We ran r²SCAN on an In atom (bonded to 5 O at 2.08 to 2.14 Å) in amorphous InGaZnO4 of low density (5.53 g/cm³) (defect-free, quenched sample 2) (remark: such values missed their lab check, which had only other elements; a learned potential made the glass) and found that its quadrupole coupling C_Q of ¹¹⁵In is -209 MHz and its field-gradient asymmetry η is 0.60.